Relaxed structures from a DFT study of one NO molecule in porous organosilicate glass (SiCOH) with two methyl groups to three Si (modelled as Si27C18O45H54)

They can include metastable forms, forms that only their symmetry keeps from distorting, and reference structures, such as a clean host or a free molecule. Many lattices were held, and may come from another functional. Learned potentials proposed many of the starting structures, and made any amorphous part.

A cell of the film with one added NO (18 C, 54 H, 1 N, 46 O and 27 Si atoms, net moment 1 μB), relaxed in r2SCAN+rVV10:
146
Lattice="13.2797 -0.2623 0.3669 -0.2554 13.3476 0.0317 0.3638 0.0324 12.6453" pbc="T T T"
Si 6.674 3.276 0.287
O 10.153 1.553 0.414
O 3.392 0.456 0.525
O 8.266 3.382 0.53
O 4.207 6.5 0.608
O 5.038 8.982 0.636
Si 3.724 8.037 0.705
O 6.72 10.975 0.71
Si 12.008 4.657 0.966
Si 12.099 12.325 1.025
Si 7.45 12.357 1.079
O 11.681 8.329 1.156
Si 9.551 2.761 1.292
H 1.372 2.498 1.389
O 6.602 0.083 1.547
O 10.671 3.893 1.482
O 5.973 2.631 1.596
H 12.538 1.301 1.707
H 0.649 5.964 1.703
O 12.029 10.882 1.749
H 2.915 3.261 1.777
Si 3.061 0.85 2.065
C 2.215 2.477 2.086
O 2.937 8.225 2.091
O 0.563 9.333 2.059
C 12.38 0.345 2.215
Si 12.27 9.371 2.238
O 8.532 12.098 2.251
C 13.012 5.204 2.405
Si 5.984 1.266 2.462
H 11.416 0.401 2.731
O 9.128 2.201 2.741
H 0.021 4.619 2.667
O 1.946 13.025 2.815
O 4.475 0.917 2.89
H 13.171 0.197 2.953
H 12.442 5.912 3.018
Si 1.874 9.071 2.979
H 1.846 2.725 3.086
O 2.561 10.501 3.349
O 11.501 9.132 3.641
O 6.854 1.447 3.812
Si 8.588 11.985 3.879
Si 2.068 11.908 3.995
Si 8.456 1.624 4.1
H 6.92 10.204 4.164
H 6.161 11.796 4.162
H 1.042 7.146 4.258
O 9.88 11.113 4.277
O 9.065 0.15 4.426
C 1.452 8.131 4.503
C 7.031 11.234 4.517
O 0.565 11.692 4.571
H 11.7 -0.015 4.858
H 8.844 8.193 4.873
Si 10.679 9.823 4.86
H 4.253 12.441 4.989
H 2.338 7.985 5.129
H 0.703 8.675 5.09
H 8.318 3.749 5.295
C 3.218 12.425 5.335
C 8.741 2.762 5.505
C 9.545 8.589 5.614
H 7 11.228 5.612
H 3.234 0.082 5.664
H 9.811 2.883 5.694
C 12.12 -0.101 5.86
H 12.804 0.741 6.019
H 10.111 7.747 6.024
O 11.713 10.374 5.991
Si 12.735 11.637 6.105
H 3.142 11.733 6.181
H 8.275 2.378 6.418
H 8.967 9.035 6.431
H 11.301 -0.007 6.577
N 6.396 6.593 7.138
O 5.758 7.568 7.141
O 0.19 11.832 7.193
H 1.864 1.302 7.383
H 11.738 2.828 7.849
H 10.253 1.871 7.918
H 3.062 3.859 8.02
H 2.962 0.132 8.142
C 2.006 0.651 8.253
H 6.24 0.784 8.276
C 10.993 2.4 8.527
H 4.51 4.745 8.506
Si 0.349 12.819 8.476
H 7.052 2.326 8.601
H 0.373 4.689 8.614
C 3.486 4.496 8.803
H 2.91 5.425 8.829
H 1.209 8.97 8.901
O 12.483 0.02 8.969
C 6.801 1.349 9.027
H 10.476 3.221 9.034
H 2.075 1.279 9.146
H 7.738 0.821 9.234
H 2.424 7.701 9.151
H 2.899 9.405 9.168
C 2.111 8.703 9.463
Si 11.738 1.234 9.739
O 0.573 11.887 9.788
H 6.264 5.923 9.902
C 13.343 4.67 10.003
H 12.277 4.919 9.986
H 0.601 5.832 9.954
H 11.479 7.649 10.133
H 5.006 7.146 10.16
H 5.379 9.756 10.227
O 4.423 2.31 10.318
H 6.419 11.191 10.339
Si 3.468 3.616 10.428
O 10.529 0.602 10.63
Si 5.84 1.556 10.579
C 5.806 6.581 10.648
H 7.094 9.585 10.644
O 12.823 1.955 10.717
O 1.964 3.135 10.81
Si 0.385 3.534 10.799
C 6.207 10.211 10.78
H 11.598 9.252 10.88
H 6.572 7.289 10.978
C 11.32 8.207 11.061
O 2.785 12.44 11.079
O 5.478 0.098 11.207
Si 1.29 11.832 11.232
H 10.252 8.182 11.297
Si 1.802 8.792 11.277
O 6.745 2.403 11.629
O 4.027 4.561 11.625
O 0.625 7.766 11.726
O 1.336 10.289 11.704
Si 5.193 5.599 12.082
O 3.162 8.408 12.067
Si 4.005 12.796 12.083
Si 10.335 0.236 12.19
Si 12.306 7.507 12.445
O 0.505 12.682 12.351
O 8.587 12.982 12.43
Si 5.796 10.415 12.565
O 13.228 3.664 12.679
O 6.445 4.785 12.718
O 11.892 5.959 12.71
O 11.171 12.493 12.683
O 4.535 11.43 12.762

A cell of the film with one added NO (18 C, 54 H, 1 N, 46 O and 27 Si atoms, net moment 1 μB), relaxed in r2SCAN+rVV10:
146
Lattice="12.8993 0.5674 -0.1927 0.5635 13.8189 0.6323 -0.2116 0.6282 13.1266" pbc="T T T"
H 8.133 2.711 0.012
O 0.853 2.9 0.436
H 3.891 0.46 0.621
O 10.189 6.724 0.59
O 2.825 9.873 0.67
C 7.618 2.096 0.757
O 1.043 12.358 0.771
H 6.611 2.497 0.905
Si 8.17 14.16 0.852
O 7.024 10.683 1.027
O 9.645 13.495 1.06
O 1.996 6.146 1.268
O 0.823 0.625 1.737
H 8.166 2.199 1.7
O 11.034 11.354 1.672
O 7.095 13.27 1.694
Si 0.53 2.201 1.849
H 4.334 11.898 1.913
O 12.434 6.659 1.978
O 11.88 3.061 2.054
Si 10.808 6.634 2.094
Si 10.657 12.867 2.147
Si 6.756 11.757 2.213
Si 0.721 12.963 2.244
O 12.009 13.74 2.209
H 0.885 8.848 2.38
Si 1.073 6.435 2.576
O 10.394 5.178 2.72
H 10.556 8.959 2.85
C 5.005 11.681 2.75
O 1.482 2.831 3.005
H 9.076 8.032 3.131
H 4.757 10.684 3.129
C 10.169 7.983 3.161
C 1.234 8.165 3.16
Si 11.201 3.9 3.274
H 2.4 11.553 3.349
H 2.271 8.417 3.401
O 7.772 11.389 3.435
C 1.361 11.833 3.538
H 4.813 12.408 3.547
H 0.768 10.913 3.557
O 9.981 12.843 3.612
H 7.225 2.792 3.675
O 1.539 5.394 3.743
H 5.627 2.129 4.055
O 10.183 2.951 4.082
H 0.629 8.33 4.058
Si 1.141 3.898 4.192
H 10.47 7.81 4.2
O 12.425 4.375 4.253
C 6.596 2.408 4.482
Si 8.72 12.223 4.461
H 1.301 12.293 4.528
H 12.588 1.155 4.614
H 11.885 13.785 4.877
O 7.834 13.453 5.049
H 2.35 0.521 5.097
H 6.426 3.228 5.188
Si 7.384 0.975 5.328
Si 10.381 1.932 5.352
H 9.948 10.313 5.376
O 1.942 3.528 5.529
O 8.958 1.23 5.634
C 12.242 14.495 5.625
H 3.871 1.044 5.842
C 9.365 11.14 5.793
C 2.811 0.852 6.034
H 8.551 10.719 6.39
H 10.015 11.712 6.464
H 12.52 13.948 6.532
Si 1.984 2.363 6.678
O 10.755 2.822 6.654
H 12.229 5.528 6.71
O 6.66 0.695 6.755
O 0.457 2.025 7.111
H 3.311 13.85 7.388
Si 12.02 3.252 7.574
C 12.137 5.084 7.706
H 8.013 3.317 7.898
O 2.755 3 7.953
Si 6.591 1.333 8.248
H 11.241 5.5 8.179
O 5.188 2.133 8.39
H 0.104 4.815 8.497
H 11.892 12.403 8.462
H 8.953 1.986 8.569
C 7.981 2.485 8.609
O 11.774 2.556 9.025
Si 3.824 2.628 9.114
H 10.269 12.357 9.184
C 11.296 12.711 9.326
H 11.283 13.806 9.352
H 4.461 4.955 9.529
H 7.852 2.9 9.615
O 7.169 13.898 9.918
O 3.223 1.399 9.999
C 4.131 4.117 10.15
H 9.535 5.86 10.265
Si 12.032 2.715 10.611
H 3.219 4.423 10.674
O 12.287 10.425 10.756
H 4.909 3.929 10.899
H 8.49 7.124 10.926
Si 12.02 12.039 10.87
O -0.048 3.548 11.028
H 7.411 9.122 11.15
H 9.771 3.468 11.211
C 9.152 6.297 11.192
H 3.628 7.393 11.159
O 0.09 0.958 11.333
H 9.935 1.71 11.364
O 0.54 12.187 11.406
C 10.442 2.667 11.536
O 11.329 8.087 11.536
Si 6.928 13.521 11.46
H 8.551 5.539 11.705
O 7.606 12.089 11.747
O 5.351 13.426 11.804
Si 12.314 9.308 11.931
H 5.854 9.497 11.898
Si 4.02 14.343 11.983
O 1.223 5.607 12.064
C 6.919 9.352 12.1
O 11.008 12.259 12.146
C 3.575 7.176 12.229
O 2.794 13.287 12.159
Si 0.124 4.462 12.348
Si 10.529 6.866 12.265
H 4.157 6.269 12.42
O 0.915 8.213 12.36
Si 1.193 13.316 12.354
O 7.597 14.68 12.393
O 11.589 5.661 12.543
H 10.597 2.768 12.617
H 4.457 2.296 12.721
C 3.583 1.642 12.809
Si 1.843 6.94 12.778
H 4.053 7.997 12.769
H 7.037 8.492 12.767
Si 7.638 10.872 12.827
H 2.695 2.278 12.876
N 3.374 10.537 12.913
O 9.197 10.622 13.221
O 11.762 10.023 13.299
Si 10.676 11.236 13.368

A cell of the film with one added NO (18 C, 54 H, 1 N, 46 O and 27 Si atoms, net moment 1 μB), relaxed in r2SCAN+rVV10:
146
Lattice="12.8993 0.5674 -0.1927 0.5635 13.8189 0.6323 -0.2116 0.6282 13.1266" pbc="T T T"
H 8.133 2.708 0.051
O 0.852 2.887 0.444
O 10.191 6.734 0.591
H 3.968 0.537 0.653
C 7.605 2.079 0.775
O 1.018 12.373 0.812
Si 8.171 14.15 0.848
H 6.594 2.475 0.911
O 7.064 10.651 1.037
O 9.647 13.491 1.062
O 1.942 6.025 1.29
H 8.133 2.167 1.731
O 11.047 11.357 1.665
O 7.093 13.249 1.672
O 0.796 0.641 1.785
H 4.329 11.822 1.758
Si 0.512 2.221 1.87
O 12.402 6.736 2.043
O 11.862 3.1 2.061
Si 10.776 6.672 2.11
Si 6.735 11.741 2.194
Si 10.646 12.858 2.158
H 1.078 8.847 2.273
Si 0.7 12.977 2.286
O 11.987 13.744 2.257
Si 1.064 6.434 2.599
C 4.958 11.657 2.64
O 10.378 5.215 2.743
H 10.448 9.001 2.812
O 1.459 2.865 3.023
H 8.979 8.048 3.063
C 10.071 8.024 3.132
C 1.352 8.175 3.093
H 4.708 10.674 3.053
Si 11.178 3.928 3.287
H 2.402 8.348 3.346
H 2.384 11.566 3.384
H 4.71 12.416 3.388
O 7.694 11.4 3.468
H 0.752 10.926 3.593
C 1.345 11.845 3.577
O 9.945 12.801 3.609
H 7.153 2.83 3.697
O 1.499 5.419 3.801
H 0.747 8.437 3.967
H 5.565 2.179 4.136
O 10.154 2.976 4.085
Si 1.111 3.912 4.226
H 10.34 7.882 4.184
O 12.396 4.383 4.282
C 6.552 2.447 4.526
Si 8.667 12.237 4.468
H 12.557 1.172 4.627
H 1.287 12.302 4.569
H 11.845 13.811 4.894
O 7.815 13.506 5.022
H 2.327 0.513 5.113
H 6.416 3.265 5.242
Si 7.358 1.004 5.336
Si 10.354 1.967 5.363
H 9.823 10.31 5.443
O 8.93 1.27 5.648
O 1.91 3.521 5.558
C 12.207 14.521 5.641
C 9.283 11.177 5.833
H 3.846 1.024 5.873
C 2.782 0.84 6.055
H 8.461 10.819 6.46
H 9.968 11.747 6.47
H 12.481 13.976 6.549
Si 1.959 2.351 6.702
O 10.739 2.863 6.66
O 6.645 0.681 6.76
H 12.274 5.539 6.771
O 0.435 2.01 7.142
H 3.27 13.836 7.407
Si 12.003 3.255 7.599
C 12.174 5.079 7.759
H 8.05 3.269 7.933
O 2.738 2.985 7.975
H 11.299 5.519 8.249
Si 6.574 1.316 8.254
O 5.185 2.144 8.381
H 0.156 4.768 8.548
H 11.993 12.371 8.468
H 8.945 1.908 8.605
C 7.986 2.432 8.636
O 11.731 2.542 9.04
Si 3.829 2.638 9.121
H 10.363 12.325 9.172
C 11.386 12.684 9.323
H 11.368 13.78 9.341
H 4.454 4.974 9.49
H 7.856 2.842 9.644
O 7.115 13.879 9.922
O 3.254 1.415 10.033
C 4.144 4.142 10.13
H 9.588 5.846 10.271
Si 11.993 2.7 10.627
H 3.242 4.449 10.67
O 12.818 4.098 10.847
O 12.367 10.411 10.779
H 4.94 3.972 10.864
H 8.547 7.14 10.881
Si 12.091 12.025 10.881
H 7.421 9.125 11.132
H 9.738 3.465 11.241
C 9.188 6.307 11.18
O 0.048 0.944 11.35
H 3.706 7.353 11.273
H 9.895 1.707 11.39
O 0.602 12.177 11.441
Si 6.916 13.513 11.473
C 10.408 2.661 11.559
O 11.368 8.086 11.554
H 8.562 5.569 11.691
O 7.599 12.082 11.752
H 5.883 9.438 11.942
O 3.327 10.379 11.873
O 5.348 13.427 11.861
O 1.224 5.581 12.04
Si 12.36 9.297 11.959
Si 4.041 14.384 12.033
C 6.959 9.329 12.102
O 11.053 12.25 12.136
O 2.8 13.36 12.246
Si 10.549 6.872 12.275
C 3.603 7.102 12.332
Si 0.12 4.445 12.354
O 0.954 8.187 12.414
Si 1.199 13.328 12.402
O 7.612 14.676 12.383
H 4.159 6.178 12.517
H 10.573 2.759 12.639
O 11.602 5.666 12.573
H 4.514 2.358 12.718
C 3.642 1.707 12.836
Si 1.85 6.879 12.813
H 7.13 8.466 12.754
Si 7.666 10.858 12.823
H 2.756 2.346 12.914
H 4.067 7.897 12.921
N 2.883 10.407 12.949
O 9.231 10.624 13.195
O 11.795 10.023 13.313
Si 10.709 11.237 13.363

A cell of the film with one added NO (18 C, 54 H, 1 N, 46 O and 27 Si atoms, net moment 1 μB), relaxed in r2SCAN+rVV10:
146
Lattice="12.8993 0.5674 -0.1927 0.5635 13.8189 0.6323 -0.2116 0.6282 13.1266" pbc="T T T"
H 8.173 2.714 0.043
O 0.835 2.92 0.465
H 3.878 0.446 0.625
O 10.173 6.698 0.578
C 7.631 2.098 0.767
O 1.095 12.309 0.811
Si 8.173 14.167 0.846
H 6.626 2.512 0.89
O 7.176 5.447 0.997
O 7.021 10.686 1.024
O 9.641 13.489 1.055
O 1.977 6.103 1.244
O 0.805 0.625 1.732
H 8.153 2.185 1.727
O 11.01 11.334 1.667
O 7.085 13.279 1.673
Si 0.51 2.199 1.866
H 4.32 11.812 1.854
O 12.42 6.654 1.971
O 11.86 3.056 2.079
N 7.449 5.6 2.12
Si 10.794 6.635 2.082
Si 10.652 12.852 2.139
Si 6.742 11.77 2.2
O 12.012 13.711 2.19
H 0.952 8.838 2.3
Si 0.728 12.95 2.259
Si 1.065 6.42 2.553
O 10.377 5.183 2.72
C 4.984 11.683 2.716
H 10.549 8.968 2.807
O 1.461 2.817 3.032
C 10.15 8 3.125
H 9.058 8.052 3.072
C 1.254 8.159 3.104
H 4.765 10.711 3.168
Si 11.186 3.912 3.291
H 2.288 8.383 3.38
O 7.746 11.418 3.436
H 2.403 11.586 3.425
H 4.756 12.461 3.451
H 0.776 10.928 3.615
C 1.357 11.855 3.59
O 9.98 12.837 3.606
H 7.234 2.836 3.685
O 1.531 5.394 3.732
H 0.622 8.361 3.975
H 5.631 2.199 4.093
O 10.167 2.98 4.115
Si 1.127 3.904 4.202
H 10.431 7.841 4.171
O 12.41 4.398 4.263
C 6.614 2.456 4.502
Si 8.705 12.249 4.455
H 12.587 1.188 4.623
H 1.274 12.332 4.57
H 11.879 13.832 4.851
O 7.837 13.5 5.026
H 2.377 0.541 5.099
H 6.473 3.277 5.214
Si 7.387 1.006 5.33
Si 10.38 1.951 5.375
H 9.876 10.317 5.402
O 1.926 3.545 5.543
C 12.238 14.521 5.619
O 8.96 1.244 5.659
H 3.896 1.077 5.842
C 9.324 11.171 5.805
C 2.837 0.876 6.036
H 8.501 10.792 6.417
H 9.998 11.736 6.458
H 12.512 13.948 6.51
O 6.651 0.709 6.748
Si 1.992 2.374 6.686
O 10.769 2.827 6.682
H 12.27 5.518 6.798
O 0.471 2.006 7.119
H 3.345 13.873 7.39
Si 12.042 3.224 7.607
C 12.184 5.05 7.783
H 7.999 3.339 7.899
O 2.755 3.017 7.963
Si 6.587 1.342 8.243
H 11.303 5.469 8.28
O 5.179 2.129 8.396
H 11.919 12.416 8.473
H 8.946 2.006 8.56
C 7.972 2.501 8.603
H 0.164 4.751 8.569
O 11.803 2.492 9.043
Si 3.82 2.634 9.124
H 10.291 12.381 9.182
C 11.319 12.723 9.336
H 11.316 13.818 9.37
H 4.482 4.952 9.539
H 7.842 2.909 9.613
O 7.182 13.905 9.91
O 3.209 1.406 10.005
C 4.146 4.117 10.162
H 9.485 5.871 10.242
Si 12.035 2.664 10.634
H 3.24 4.433 10.691
O 12.259 10.408 10.748
H 4.925 3.921 10.907
Si 12.019 12.026 10.878
O -0.039 3.494 11.049
H 8.425 7.09 10.968
H 3.596 7.353 11.124
H 7.374 9.159 11.116
H 9.774 3.45 11.192
C 9.115 6.272 11.192
O 0.071 0.906 11.386
H 9.914 1.691 11.363
O 0.548 12.141 11.443
C 10.43 2.644 11.533
O 11.288 8.075 11.518
Si 6.936 13.54 11.455
H 8.545 5.485 11.696
O 7.614 12.11 11.752
O 5.359 13.444 11.796
Si 12.279 9.288 11.92
H 5.823 9.533 11.873
O 1.211 5.586 12.035
Si 4.015 14.341 11.983
C 6.887 9.378 12.071
O 10.996 12.248 12.146
Si 10.503 6.845 12.248
C 3.541 7.215 12.208
O 2.806 13.268 12.15
Si 0.114 4.443 12.345
O 0.877 8.188 12.355
Si 1.212 13.269 12.385
O 7.605 14.703 12.384
O 11.573 5.646 12.509
H 4.188 6.375 12.477
H 10.573 2.752 12.615
H 4.434 2.296 12.733
H 3.938 8.116 12.687
H 6.998 8.506 12.722
C 3.567 1.632 12.816
Si 1.82 6.921 12.756
Si 7.626 10.88 12.817
H 2.673 2.261 12.887
O 9.18 10.603 13.207
O 11.738 10.002 13.291
Si 10.658 11.219 13.363

A cell of the film with one added NO (18 C, 54 H, 1 N, 46 O and 27 Si atoms, net moment 1 μB), relaxed in r2SCAN+rVV10:
146
Lattice="12.8993 0.5674 -0.1927 0.5635 13.8189 0.6323 -0.2116 0.6282 13.1266" pbc="T T T"
H 8.13 2.742 0.031
Si 7.598 0.367 0.206
O 0.84 2.914 0.457
H 3.865 0.437 0.623
O 10.175 6.683 0.6
C 7.6 2.117 0.757
O 1.097 12.298 0.807
H 6.589 2.516 0.881
N 7.353 5.592 1.019
O 7.024 10.696 1.02
O 9.636 13.522 1.045
O 1.991 6.082 1.249
O 0.808 0.617 1.724
H 8.122 2.215 1.715
O 10.975 11.345 1.665
O 7.083 13.289 1.668
H 4.318 11.811 1.845
Si 0.518 2.192 1.858
O 12.434 6.664 1.977
O 11.87 3.054 2.076
Si 10.81 6.631 2.099
Si 10.639 12.872 2.128
O 7.313 5.525 2.181
Si 6.741 11.78 2.195
O 12.01 13.712 2.177
H 0.996 8.829 2.307
Si 0.726 12.944 2.252
Si 1.084 6.41 2.559
O 10.4 5.183 2.746
C 4.982 11.689 2.708
H 10.532 8.967 2.807
O 1.474 2.807 3.02
H 9.061 8.03 3.098
C 10.154 7.994 3.137
C 1.296 8.147 3.109
H 4.766 10.717 3.165
Si 11.202 3.9 3.298
H 2.336 8.357 3.374
O 7.743 11.43 3.434
H 2.389 11.568 3.42
H 4.75 12.469 3.441
H 0.756 10.926 3.615
C 1.347 11.847 3.586
O 9.966 12.868 3.596
H 7.251 2.846 3.685
O 1.539 5.378 3.737
H 0.675 8.358 3.986
H 5.641 2.22 4.082
O 10.181 2.963 4.113
Si 1.145 3.884 4.201
H 10.449 7.849 4.182
O 12.431 4.37 4.272
Si 8.7 12.266 4.45
C 6.623 2.471 4.497
H 12.584 1.153 4.629
H 1.269 12.327 4.565
H 11.867 13.806 4.862
O 7.826 13.509 5.029
H 2.404 0.506 5.122
H 6.483 3.292 5.209
Si 7.383 1.016 5.33
Si 10.384 1.937 5.378
H 9.909 10.349 5.379
O 1.954 3.519 5.533
C 12.232 14.495 5.627
O 8.957 1.244 5.662
C 9.339 11.188 5.79
H 3.919 1.06 5.859
C 2.861 0.855 6.054
H 8.522 10.784 6.396
H 10 11.759 6.451
H 12.501 13.924 6.521
O 6.641 0.727 6.746
Si 2.007 2.356 6.684
O 10.78 2.814 6.682
H 12.261 5.506 6.791
O 0.481 1.991 7.102
H 3.374 13.861 7.419
Si 12.058 3.21 7.601
C 12.202 5.035 7.777
H 8.018 3.336 7.899
O 2.754 3.012 7.965
Si 6.587 1.355 8.244
H 11.335 5.452 8.3
O 5.188 2.156 8.407
H 0.197 4.735 8.54
H 11.9 12.384 8.471
H 8.953 1.995 8.56
C 7.983 2.499 8.604
O 11.828 2.476 9.037
Si 3.818 2.639 9.13
H 10.274 12.346 9.186
C 11.3 12.697 9.332
H 11.291 13.792 9.355
H 7.857 2.908 9.613
H 4.449 4.963 9.556
O 7.171 13.913 9.906
O 3.216 1.401 10.002
C 4.119 4.122 10.175
H 9.467 5.918 10.242
Si 12.04 2.664 10.629
H 3.206 4.426 10.698
O 12.264 10.405 10.766
H 4.897 3.933 10.923
Si 12.01 12.021 10.88
O -0.04 3.498 11.043
H 8.403 7.096 11.026
H 3.582 7.368 11.12
H 7.349 9.173 11.102
H 9.775 3.455 11.157
C 9.108 6.281 11.21
H 9.91 1.697 11.34
O 0.073 0.914 11.405
O 0.533 12.154 11.433
C 10.425 2.65 11.51
O 11.289 8.076 11.542
Si 6.932 13.548 11.451
O 7.027 0.9 11.744
H 8.559 5.471 11.699
H 5.799 9.595 11.838
O 7.627 12.128 11.753
O 5.357 13.435 11.796
Si 12.279 9.29 11.943
O 1.207 5.589 12.035
Si 4.012 14.333 11.979
C 6.856 9.407 12.051
O 10.988 12.247 12.148
O 2.8 13.262 12.139
C 3.538 7.219 12.202
Si 0.114 4.442 12.343
Si 10.502 6.841 12.263
O 0.875 8.189 12.386
Si 1.207 13.27 12.382
O 11.573 5.641 12.514
H 4.187 6.376 12.455
H 10.557 2.764 12.593
H 4.425 2.287 12.733
H 3.939 8.115 12.686
H 6.929 8.533 12.705
C 3.558 1.623 12.814
Si 1.821 6.917 12.763
Si 7.621 10.888 12.808
H 2.663 2.251 12.88
O 9.173 10.59 13.194
O 11.733 10.01 13.309
Si 10.644 11.221 13.364

A cell of the film with one added NO (18 C, 54 H, 1 N, 46 O and 27 Si atoms, net moment 1 μB), relaxed in r2SCAN+rVV10:
146
Lattice="12.8993 0.5674 -0.1927 0.5635 13.8189 0.6323 -0.2116 0.6282 13.1266" pbc="T T T"
H 8.125 2.727 0.001
Si 7.613 0.352 0.211
O 0.857 2.93 0.464
H 3.868 0.419 0.618
O 10.172 6.684 0.577
C 7.608 2.11 0.742
O 1.106 12.315 0.81
H 6.592 2.496 0.874
O 7.009 10.693 1.018
O 9.654 13.517 1.057
O 1.966 6.127 1.247
N 4.284 3.876 1.636
O 0.824 0.633 1.731
H 8.141 2.222 1.692
O 11.015 11.35 1.669
O 7.103 13.28 1.685
Si 0.529 2.208 1.864
H 4.334 11.827 1.895
O 12.412 6.668 1.978
O 11.88 3.062 2.076
Si 10.787 6.627 2.083
Si 10.663 12.872 2.138
Si 6.758 11.77 2.207
O 12.027 13.725 2.189
H 0.946 8.853 2.317
Si 0.743 12.959 2.258
O 4.395 4.523 2.598
Si 1.057 6.436 2.559
O 10.386 5.178 2.731
C 5.008 11.69 2.749
H 10.506 8.961 2.796
O 1.481 2.831 3.027
H 9.029 8.029 3.071
C 10.122 7.988 3.12
C 1.244 8.171 3.12
H 4.788 10.717 3.199
Si 11.199 3.907 3.293
H 2.278 8.393 3.4
O 7.781 11.401 3.423
H 2.416 11.594 3.425
H 4.794 12.466 3.491
H 0.787 10.94 3.62
C 1.371 11.866 3.59
O 9.991 12.857 3.606
H 7.222 2.782 3.656
O 1.529 5.403 3.731
H 5.632 2.093 4.02
H 0.608 8.371 3.989
O 10.185 2.965 4.112
Si 1.136 3.911 4.204
H 10.407 7.839 4.167
O 12.423 4.39 4.268
C 6.59 2.393 4.459
Si 8.735 12.225 4.452
H 12.587 1.163 4.64
H 1.29 12.346 4.569
H 11.878 13.809 4.867
H 2.394 0.558 5.082
O 7.854 13.448 5.06
H 6.393 3.216 5.154
Si 7.386 0.978 5.328
H 9.978 10.311 5.344
Si 10.383 1.939 5.377
O 1.944 3.556 5.541
C 12.235 14.5 5.633
O 8.954 1.248 5.655
H 3.909 1.088 5.837
C 9.388 11.128 5.771
C 2.849 0.885 6.024
H 8.576 10.693 6.361
H 10.032 11.697 6.449
H 12.504 13.931 6.529
O 6.649 0.707 6.75
Si 2.003 2.379 6.68
O 10.773 2.815 6.685
H 12.238 5.52 6.787
O 0.479 2.013 7.103
H 3.355 13.876 7.371
Si 12.05 3.222 7.6
C 12.177 5.05 7.774
H 8.008 3.331 7.895
O 2.762 3.014 7.964
Si 6.593 1.34 8.245
H 11.303 5.461 8.29
O 5.187 2.13 8.405
H 0.167 4.758 8.542
H 11.892 12.417 8.473
H 8.953 2 8.561
C 7.979 2.496 8.602
O 11.83 2.492 9.04
Si 3.823 2.626 9.129
H 10.267 12.387 9.19
C 11.297 12.728 9.337
H 11.297 13.824 9.368
H 7.849 2.907 9.61
H 4.475 4.944 9.568
O 7.19 13.899 9.909
O 3.212 1.39 9.997
C 4.137 4.102 10.181
H 9.511 5.855 10.239
Si 12.057 2.672 10.631
H 3.229 4.411 10.709
O 12.248 10.418 10.749
H 4.913 3.9 10.928
H 8.453 7.087 10.941
Si 12.003 12.034 10.879
O -0.019 3.503 11.047
H 3.596 7.403 11.136
H 7.395 9.136 11.139
H 9.791 3.452 11.173
C 9.134 6.266 11.18
O 0.094 0.918 11.392
H 9.937 1.696 11.357
O 0.529 12.154 11.442
C 10.448 2.651 11.524
O 11.291 8.081 11.525
Si 6.94 13.527 11.45
H 8.555 5.487 11.685
O 7.619 12.096 11.744
O 5.363 13.427 11.786
Si 12.278 9.298 11.922
H 5.834 9.518 11.873
O 1.224 5.6 12.039
Si 4.017 14.321 11.973
C 6.897 9.366 12.085
O 10.982 12.254 12.148
O 2.807 13.247 12.133
Si 10.513 6.842 12.247
C 3.544 7.242 12.217
Si 0.133 4.452 12.345
O 0.878 8.204 12.35
Si 1.215 13.271 12.381
O 7.606 14.686 12.384
O 11.59 5.649 12.51
H 4.186 6.392 12.467
H 10.585 2.768 12.605
H 4.435 2.267 12.737
H 3.944 8.131 12.714
H 7 8.503 12.749
C 3.565 1.606 12.809
Si 1.823 6.94 12.76
Si 7.626 10.876 12.822
H 2.676 2.242 12.877
O 9.178 10.607 13.228
O 11.737 10.013 13.294
Si 10.655 11.228 13.369
